DFT results

formula, symmetry, functional, remark, ΔE relative to P42/mnm [meV per atom]
MgS, F-43m, PET-OMat-S+D3(BJ) (machine-learned potential), -, -31.00
BeO (beryllium monoxide), F-43m, TPSS, doubtful: it includes the strain energy of another functional's geometry, -12.18